* half-Heusler TiIrAs: DFT (r2SCAN) high-frequency dielectric constant 16.9, ionic permittivity 7.24, refractive index 4.11, optical anisotropy Δn 0.000, sub-gap reflectivity R 0.371, electronic part of the polarisability (αel) 10.3 Å³ per formula unit
* C8H6CdClN3O3S (P21): r2SCAN and r2SCAN+rVV10 (remark: signs depend on the cell's orientation) Pockels coefficient r41 -0.56 pm/V, Pockels coefficient r61 0.55 pm/V, Pockels coefficient r12 -0.43 pm/V, Pockels coefficient r43 -0.23 pm/V, Pockels coefficient r52 0.20 pm/V, Pockels coefficient r63 -0.06 pm/V